DFT results

1. the reaction CH3C(CH2)N* → CH2C(CH2)N* + H* on Al-terminated NiAl(100): optB88-vdW//rev-vdW-DF2 (remark: not checked against measurements) reaction energy (each species adsorbed separately) -1.01 eV
2. *CH2CH(O)CCH → *CHCCH(CH)O + *H over Ir(100): RPBE//rev-vdW-DF2 (remark: not checked against measurements) reaction energy (each species adsorbed separately) -0.12 eV
3. CNH2* dissociation into NH2* and C* on the Al/Ru-terminated RuAl(110) surface: rev-vdW-DF2 (remark: not checked against measurements) reaction energy (each species adsorbed separately) 0.05 eV
4. reaction SiI* + H* → HI* + Si* on Mo/Si-terminated tetragonal MoSi2(110): optB88-vdW//rev-vdW-DF2 (remark: not checked against measurements) reaction energy (each species adsorbed separately) 0.84 eV
5. the reaction Al(CH3CH(CH2)CH3)2(EtCp)* → Al(CH3CH(CH2)CH3)(EtCp)* + CH3CH(CH2)CH3* on Al-terminated Ni2Al3(10-11): r2SCAN+rVV10//rev-vdW-DF2 (remark: this method puts whole depositions too far uphill; an adsorbate's ring lies on the surface, and has nearly left its metal) reaction energy (each species adsorbed separately) -0.35 eV
6. the reaction AlH2(Me-amd)* → AlH2* + Me-amd* on Al/Cu-terminated θ-CuAl2(101), Me-amd: N,N'-dimethylacetamidinate: optB88-vdW//rev-vdW-DF2 (remark: this method puts whole depositions too far uphill) reaction energy (each species adsorbed separately) 0.31 eV
7. the reaction CHCCCHCHC* → CCHCHC* + CHC* on Rh(211) precovered with 5.6 O per nm², 1.07 nm² cell: RPBE//rev-vdW-DF2 (remark: not checked against measurements; the layer rearranges into a higher form than its reference, and a lower one may exist; the search may have missed a lower arrangement of the layer) reaction energy (each species adsorbed separately) -0.54 eV
8. the reaction Hf(CH3O)* → Hf* + CH3O* on Hf/N-terminated HfN(100): RPBE//rev-vdW-DF2 (remark: this method puts whole depositions too far uphill) reaction energy (each species adsorbed separately) 0.60 eV
9. bare α-Al2O3(0001), reaction SiH4 → SiH3* + H* (dissociative adsorption), 1.37 nm² supercell: RPBE//r2SCAN+rVV10 (remark: not checked against measurements; other bonds change too) reaction energy (from the separated reactants to the product) -1.45 eV
10. decomposition of chemisorbed or physisorbed CHCHN to surface-bound C2H2 and N on Co/Si-terminated CoSi2(110): rev-vdW-DF2 (remark: not checked against measurements) reaction energy (each species adsorbed separately) 0.45 eV
11. reaction CN* → C* + N* on Ru/Si-terminated CsCl-type RuSi(110) precovered with 14.4 Si per nm², surface cell area 0.97 nm²: rev-vdW-DF2 (remark: not checked against measurements; the surface itself rearranges; an adsorbed state may be short-lived) reaction energy (each species adsorbed separately) -1.33 eV
12. elementary step AlH2(CH3O)* → AlH2* + CH3O* on the Al-terminated D0₂₃-ZrAl3(110) slab: RPBE//rev-vdW-DF2 (remark: this method puts whole depositions too far uphill) reaction energy (each species adsorbed separately) 0.24 eV
13. HfBr2* → HfBr* + Br* on Si-terminated HfSi(210) (b < c < a): optB88-vdW//rev-vdW-DF2 (remark: this method puts whole depositions too far uphill) reaction energy (each species adsorbed separately) 1.00 eV
14. Si0.5Ge0.5(100): OH on each dimer Si, H on each dimer Ge, on alternate sides of the row, etch step (*GeH)(*Si)2Si(OH) + HBr(g) → (*GeH)(*Si)SiBr(OH) + *SiH (HBr breaking the Si-Si back bond), initial-state d(Si–O) = 1.66 Å, d(Si–Si) = 2.35, 2.37 Å, d(Si–Ge) = 2.47 Å, 1.22 nm² surface cell: r2SCAN+rVV10 (remark: not checked against measurements; one random arrangement of the alloy; other bonds change too) reaction energy (from the separated reactants to the product) -0.58 eV
15. a-Si:H with C_H = 10 at.% (simulation cell: H12Si108), reaction Si-H + HCl → Si-Cl + H2 of one molecule with one Si-H bond, at a 1.5 Å bond chosen as representative, where the Si under attack has one H neighbor at 1.50 Å and three Si at 2.38, 2.39 and 2.41 Å, and the leaving H is bound to 1 Si: PBE0-D3(BJ) on r2SCAN+rVV10 geometries (remark: the same calculation in r2SCAN+rVV10 missed its lab check on reaction energies; a learned potential made the glass; some cells of the glass have a lower form) reaction energy (from the free gas and the empty glass, with the by-product removed to the gas, negative if favourable) -0.29 eV
16. the reaction Ni(CH3CH(CH3)NCHCHNC(CH3)CH3)* → Ni* + CH3CH(CH3)NCHCHNC(CH3)CH3* on Ni(111): r2SCAN+rVV10//rev-vdW-DF2 (remark: this method puts whole depositions too far uphill) reaction energy (each species adsorbed separately) 0.34 eV